Crystal	Symmetry	Theory	Result
cubic HfAgAuZn	#216	r²SCAN	Ag–Zn nearest-neighbor distance 2.82 Å; Hf–Au nearest-neighbor distance 2.82 Å
monoclinic Na₂Ag₃OsO₆	#12	r²SCAN	Os–O nearest-neighbor distance 1.88 Å; Ag–O nearest-neighbor distance 2.06 Å; Na–O nearest-neighbor distance 2.30 Å
Ta2Rh3Zn	P-3m1	r²SCAN	Rh–Zn nearest-neighbor distance 2.55 Å; Ta–Rh nearest-neighbor distance 2.59 Å
AgUVO6	P21/c	r²SCAN	V–O nearest-neighbor distance 1.61 Å; U–O nearest-neighbor distance 1.81 Å; Ag–O nearest-neighbor distance 2.25 Å
rhombohedral La₂CuAl₆Si₄	#166	r²SCAN	Cu–Al nearest-neighbor distance 2.47 Å; Al–Si nearest-neighbor distance 2.50 Å; La–Si nearest-neighbor distance 3.07 Å
tetragonal Mg₃Ag₇Ga₂	#139	r²SCAN	Mg–Ag nearest-neighbor distance 2.80 Å; Ag–Ga nearest-neighbor distance 2.81 Å; closest Ag–Ag contact distance 2.87 Å
cubic ScZrNiPt	#216	r²SCAN	Sc–Ni nearest-neighbor distance 2.82 Å; Sc–Pt nearest-neighbor distance 2.82 Å; Zr–Ni nearest-neighbor distance 2.82 Å
monoclinic BaPt₂Sb₂	#12	r²SCAN	Pt–Sb nearest-neighbor distance 2.71 Å; Ba–Pt nearest-neighbor distance 3.37 Å